## LaScZn$_2$ in #123
r²SCAN results
cell length a: 3.491 Å
unit-cell parameter c: 7.262 Å
ρ: 5.903 g/cm³
mean distance to the closest neighbouring atom: 2.970 Å

## Li2BiIO6 in Fm-3m
evGW0@r²SCAN results
calculated bandgap energy: 3.03 eV

## CaAl$_2$B$_2$O$_7$ in #155
GGA-PBEsol results
bulk modulus K: 103 GPa

## MgAg$_2$SnSe$_4$ in #121
r²SCAN results
hole conductivity effective mass (directional harmonic mean): 0.240 m₀

## TiVCo$_2$Sb$_2$ in #115
GGA-PBEsol results
lowest ω$_{opt}$(Γ) (< 0 if imaginary): 91.57 1/cm

## Rb$_2$SiF$_2$Cl$_4$ in #12
r²SCAN+SOC results
remark: doubtful
hole conductivity effective mass (directional harmonic mean): 1.661 m₀

## RhCuAl$_2$ in #123
r²SCAN results
density of states within about 0.2 eV of the Fermi energy: 0.276 states/eV per atom
average Fermi velocity: 7.600 10⁵ m/s

## HgI in I4/mmm
GW (G0W0@HSE06) results
calculated minimum direct energy gap: 3.015 eV